Q: What does r2SCAN give for magnesium cadmium zinc sulfide (MgCdZn2S4) (space group I-42m) (+1.5% [110] uniaxial strain, lateral dimensions fixed)?
A: The energy relative to the unstrained cell is 1.664 meV/atom and the uniaxial stress, positive in tension is 1.619 GPa.

Task: estimate the GFN1-xTB (tight binding) result for beta-GaN ((110) plane strained biaxially by -1%).
Answer: energy relative to the unstrained cell 1.650 meV/atom and mean in-plane stress, positive in tension -2.078 GPa

Task: estimate the PET-OMat-S (machine-learned potential) result for L10 PtFe (space group P4/mmm) (+3% [100] uniaxial strain, lateral dimensions fixed).
Answer: energy relative to the unstrained cell 12.05 meV/atom and uniaxial stress, positive in tension 8.830 GPa

Q: What does PBEsol give for BiAgCs2Cl6 double perovskite (space group Fm-3m) ((001) plane strained biaxially by -2.4%)?
A: The energy relative to the unstrained cell is 6.635 meV/atom and the mean in-plane stress, positive in tension is -1.579 GPa.

Task: estimate the r2SCAN result for potassium rubidium thallium oxide (KRbTl2O2) (space group Cm) ((010) plane strained biaxially by -2.4%).
Answer: energy relative to the unstrained cell 4.606 meV/atom and mean in-plane stress, positive in tension -1.283 GPa

Task: estimate the LAK result for indium aluminum antimonide (InAlSb2) (space group P-4m2) ((001) plane strained biaxially by +1.6%).
Answer: energy relative to the unstrained cell 4.151 meV/atom and mean in-plane stress, positive in tension 1.190 GPa

Task: estimate the PBEsol result for AlBAs2 (space group R3m) ((0001) plane strained biaxially by +1%).
Answer: energy relative to the unstrained cell 1.971 meV/atom and mean in-plane stress, positive in tension 1.832 GPa

Task: estimate the GFN1-xTB (tight binding) result for GeSi2 (space group P3m1) (uniaxial strain ∥ [0001]: -2.4%).
Answer: energy relative to the unstrained cell 5.408 meV/atom and uniaxial stress, positive in tension -3.169 GPa

Task: estimate the PET-OMat-S (machine-learned potential) result for hexagonal FeGe (space group P6/mmm) (-3.6% uniaxial strain along [1-100]).
Answer: energy relative to the unstrained cell 12.36 meV/atom and uniaxial stress, positive in tension -7.446 GPa

Task: estimate the PBEsol result for mercury zinc sulfide (Hg2Zn3S5) (space group R3m) (uniaxial strain ∥ [11-20]: +1%).
Answer: energy relative to the unstrained cell 0.423 meV/atom and uniaxial stress, positive in tension 0.630 GPa

Task: estimate the LDA+U result for hexagonal TiZnO3 ((0001) plane strained biaxially by +2.4%).
Answer: energy relative to the unstrained cell 15.18 meV/atom and mean in-plane stress, positive in tension 9.858 GPa

Q: What does MACE-MPA-0+D3(BJ) (machine-learned potential) give for Pt2CdZnMg2O8 (space group Imm2) (+1% [010] uniaxial strain, lateral dimensions fixed)?
A: The energy relative to the unstrained cell is 0.977 meV/atom and the uniaxial stress, positive in tension is 2.653 GPa.

Task: estimate the r²SCAN+D4 result for intermetallic Zn3Al (space group C2/m) ((010) plane strained biaxially by +2%) (remark: doubtful: the k-mesh, or the interpolation on it, may be too coarse).
Answer: energy relative to the unstrained cell 4.608 meV/atom and mean in-plane stress, positive in tension 1.932 GPa

Task: estimate the r2SCAN result for SnSiO4 (space group Cmmm) (+1.5% shear strain between [001] and [010]).
Answer: energy relative to the unstrained cell 0.594 meV/atom and shear stress 1.279 GPa

Q: What does vdW-DF-C09 give for barium zirconium lead oxide (Ba2ZrPbO6) (space group Fm-3m) (uniaxial strain ∥ [111]: -0.5%)?
A: The energy relative to the unstrained cell is 0.220 meV/atom and the uniaxial stress, positive in tension is -0.926 GPa.

Q: What does rVV10 give for magnesium aluminum gallium selenide (Mg3AlGaSe6) (space group R3m) (uniaxial strain ∥ [1-100]: +3%)?
A: The energy relative to the unstrained cell is 2.956 meV/atom and the uniaxial stress, positive in tension is 1.246 GPa.